Task: estimate the HSE06 result for a Pt-on-Al substitution in aluminium nitride (AlN) (charge -1, spin 1, about Cs symmetry, nucleus: N with 3 Al at 1.82 to 1.85 Å and 1 Pt at 2.17 Å, 2.17 Å from the atom with the most spin, mean of 2 alike).
Answer: principal ¹⁴N hyperfine value (smallest in size) 4.42 MHz, principal ¹⁴N hyperfine value (middle in size) 5.66 MHz, principal ¹⁴N hyperfine value (largest in size) 16.5 MHz and core-polarization part of the isotropic ¹⁴N hyperfine coupling -4.10 MHz

Task: estimate the HSE06 result for a pair made of a C-on-B substitution and a C-on-N substitution in boron nitride (BN) (F-43m) (charge +1, spin 1/2, about Cs symmetry, nucleus: N with 1 C at 1.52 Å and 3 B at 1.58 to 1.60 Å, 2.43 Å from the atom with the most spin).
Answer: principal ¹⁴N hyperfine value (smallest in size) 0.49 MHz, principal ¹⁴N hyperfine value (middle in size) 0.60 MHz, principal ¹⁴N hyperfine value (largest in size) 6.48 MHz and core-polarization part of the isotropic ¹⁴N hyperfine coupling -1.92 MHz